With HSE06, we obtain for the (110) surface plane of Rb<sub>2</sub>PdH<sub>2</sub> in I4/mmm, #139 (9.0 Å film) an E<sub>vac</sub> − E<sub>VBM</sub> of 3.44 eV.

With PBEsol, we obtain for the (001) surface of CdAs2 in P41212 (5.1 Å film) an E<sub>vac</sub> − E<sub>VBM</sub> of 4.73 eV.

Calculations on the (010) surface of Pb4SnSe2Te3 in Imm2 (12.6 Å film) with HSE12s yield an E<sub>vac</sub> − E<sub>VBM</sub> of 4.62 eV.

With r2SCAN+rVV10, we obtain for the (11-20) surface plane of GaAlP<sub>2</sub> in R-3m, #166 (7.7 Å film) an E<sub>vac</sub> − E<sub>VBM</sub> of 5.38 eV.

With HSE06+D3, we obtain for a freestanding sheet of W<sub>2</sub>S<sub>3</sub>Te in P2/m, #10 (1 layer) (remark: doubtful) an E<sub>vac</sub> − E<sub>VBM</sub> of 5.21 eV.

Calculations on the (10-10) surface of KRhTe2 in P-3m1 (14.1 Å film) with HSE06 yield an E<sub>vac</sub> − E<sub>VBM</sub> of 4.28 eV.

With PBEsol, we obtain for the (11-20) surface plane of KYO<sub>2</sub> in P6<sub>3</sub>/mmc, #194 (6.9 Å film) an E<sub>vac</sub> − E<sub>VBM</sub> of 3.23 eV.

Calculations on the (11-20) surface plane of HgZnS<sub>2</sub> in R3m, #160 (4.0 Å film) with mBEEF yield an E<sub>vac</sub> − E<sub>VBM</sub> of 6.33 eV.

With HSE06, we obtain for the (010) surface of MgSiPAs in Cc (12.4 Å film) an E<sub>vac</sub> − E<sub>VBM</sub> of 5.74 eV.

Calculations on a freestanding sheet of Mo<sub>3</sub>Re<sub>2</sub>S<sub>10</sub> in Cm, #8 (1 layer) with rVV10 yield an E<sub>vac</sub> − E<sub>VBM</sub> of 4.66 eV.

Calculations on the (100) surface plane of Sr<sub>2</sub>SbBr in I4<sub>1</sub>/amd, #141 (9.7 Å film) with r2SCAN yield an E<sub>vac</sub> − E<sub>VBM</sub> of 3.57 eV.

With HISS, we obtain for a freestanding sheet of Ge<sub>2</sub>STe in Pmc2<sub>1</sub>, #26 (4 layers) (remark: doubtful) an E<sub>vac</sub> − E<sub>VBM</sub> of 4.15 eV.

Calculations on a sheet of HfZrV2S8 in C2/m (1 layer) with HSE06+D3(BJ) yield an E<sub>vac</sub> − E<sub>VBM</sub> of 6.41 eV.

Calculations on the (10-10) surface plane of Cd<sub>3</sub>S<sub>2</sub>Se in P6<sub>3</sub>mc, #186 (10.9 Å film) with HSE06 yield an E<sub>vac</sub> − E<sub>VBM</sub> of 6.29 eV.

With PBEsol, we obtain for the (010) surface plane of Zn<sub>5</sub>SSe<sub>2</sub>Te<sub>2</sub> in Cm, #8 (6.1 Å film) an E<sub>vac</sub> − E<sub>VBM</sub> of 5.49 eV.

Calculations on a freestanding sheet of GeAsSe in C2/m, #12 (2 layers) with r2SCAN+D3(BJ) yield an E<sub>vac</sub> − E<sub>VBM</sub> of 4.94 eV.

With r2SCAN+rVV10, we obtain for a freestanding sheet of In<sub>2</sub>SiS<sub>2</sub>Se in P-1, #2 (2 layers) an E<sub>vac</sub> − E<sub>VBM</sub> of 4.85 eV.

With BEEF-vdW, we obtain for the (010) surface plane of UAg<sub>2</sub>Tl<sub>2</sub>Se<sub>4</sub> in C2/m, #12 (4.2 Å film) an E<sub>vac</sub> − E<sub>VBM</sub> of 5.19 eV.

With HSE06, we obtain for the (010) surface plane of HgZn<sub>4</sub>S<sub>3</sub>Te<sub>2</sub> in Cm, #8 (4.1 Å film) an E<sub>vac</sub> − E<sub>VBM</sub> of 6.23 eV.

Calculations on the (010) surface plane of Ag<sub>2</sub>HgGeSe<sub>3</sub>Te in Cm, #8 (8.4 Å film) with LDA yield an E<sub>vac</sub> − E<sub>VBM</sub> of 5.75 eV.

With PBEsol+SOC, we obtain for the (11-20) surface plane of Mg<sub>2</sub>STe in R3m, #160 (10.6 Å film) an E<sub>vac</sub> − E<sub>VBM</sub> of 5.41 eV.

With HSE06, we obtain for the (100) surface plane of LaY<sub>4</sub>P<sub>5</sub> in Immm, #71 (8.0 Å film) an E<sub>vac</sub> − E<sub>VBM</sub> of 3.98 eV.

With HSE06+D3, we obtain for a freestanding sheet of MgSn<sub>3</sub>O<sub>4</sub> in C2/m, #12 (2 layers) an E<sub>vac</sub> − E<sub>VBM</sub> of 5.03 eV.

With HSE06+D3, we obtain for a sheet of MnS6F2 in C2/m (1 layer) (remark: not the ground state) an E<sub>vac</sub> − E<sub>VBM</sub> of 6.49 eV.

With r2SCAN, we obtain for the (001) surface plane of pyrite-type FeTe<sub>2</sub> (9.3 Å film) an E<sub>vac</sub> − E<sub>VBM</sub> of 4.89 eV.

Calculations on the (100) surface plane of CsNaZnS<sub>2</sub> in C2/c, #15 (10.0 Å film) with PBEsol yield an E<sub>vac</sub> − E<sub>VBM</sub> of 4.61 eV.

With r2SCAN, we obtain for a freestanding sheet of Hf<sub>4</sub>ZrS<sub>8</sub>Te<sub>2</sub> an E<sub>vac</sub> − E<sub>VBM</sub> of 5.34 eV.

With HISS, we obtain for the (11-20) surface plane of YScAl<sub>2</sub>N<sub>4</sub> in R3m, #160 (7.8 Å film) an E<sub>vac</sub> − E<sub>VBM</sub> of 4.38 eV.

With r2SCAN, we obtain for the (100) surface plane of Cd<sub>4</sub>ZnSeTe<sub>4</sub> in I-4m2, #119 (4.5 Å film) an E<sub>vac</sub> − E<sub>VBM</sub> of 5.59 eV.

Calculations on the (010) surface plane of GaAl<sub>2</sub>AsSb<sub>2</sub> in Cm, #8 (6.4 Å film) with WC yield an E<sub>vac</sub> − E<sub>VBM</sub> of 4.99 eV.

With HSE06, we obtain for the (11-20) surface plane of InGa<sub>2</sub>N<sub>2</sub>As in P3m1, #156 (3.6 Å film) an E<sub>vac</sub> − E<sub>VBM</sub> of 5.98 eV.

Calculations on the (110) surface plane of pyrite-type PbO<sub>2</sub> (5.7 Å film) with HSE06 yield an E<sub>vac</sub> − E<sub>VBM</sub> of 7.39 eV.